Crystal & Functional & n$_{BSE}$(589 nm) \\
\hline
monoclinic CaGe$_2$O$_5$ & HSE06+BSE & 1.944 \\